Calculated properties

Task: estimate the HSE06 result for cubic Sm₃Au₃Sb₄ in I4̄3d (remark: 4f levels left out).
Answer: calculated band gap 0.91 eV

Q: What does r²SCAN give for tetragonal Cu₃Se₂ in P4̄2₁m (remark: the magnetic order is undecided)?
A: The net magnetic moment is 0.11 μB/atom.